Calculated properties

1. W on Ga's site near the interface of amorphous SiO2 on amorphous InGaZnO4 (model 2), 6.8 Å into the amorphous InGaZnO4 from interface 1: HSE06 (remark: one site in one model; shallow levels aren't counted; includes a wider rearrangement of the stack) charge state stable throughout the band gap of amorphous InGaZnO4 3 e
2. extra H atom at an interstitial site near the amorphous HfO2/amorphous InGaZnO4 interface, 1.7 Å into the amorphous HfO2 from interface 1, bonded to 1 O at charge +1, bonded to 1 O at charge -1: TASK (remark: one site in one model; shallow levels aren't counted) charge state stable throughout the band gap of amorphous InGaZnO4 1 e
3. defect complex V_O + 2 H near the heterointerface of an amorphous Al2O3 film on amorphous InGaZnO4, 2.0 Å into the amorphous Al2O3 from interface 1: r2SCAN (remark: one site in one model; shallow levels aren't counted; the passivant doesn't stay bonded at the defect; includes a wider rearrangement of the stack; its depth differs with its charge) charge state stable throughout the band gap of amorphous InGaZnO4 4 e